1. aqueous [Cu(C10H13N2O8)(H2O)]²⁻, distorted tetrahedral, singlet, ligand bound by 1 amine N and 2 carboxyl O, protonated at amine N; ligand, in any protonation state: ethylenediaminetetraacetate: B3LYP-D4/C-PCM with no outer waters shortest Cu–O bond distance to the ligand's carboxyl O 2.073 Å, longest Cu–O(carboxyl) bond length 2.158 Å, copper–amine nitrogen bond length 2.275 Å, Cu–OH2 bond length 2.054 Å